Within DFT (LDA), a free-standing 2D crystal of TaMoS4 (space group C2/m) (1L) is found to have an electron work function of 6.07 eV.

The (100) surface plane of Z phase (NbCrN) (4.5 Å thin film) was studied in DFT-PBE (remark: doubtful), where its electron work function equals 4.09 eV.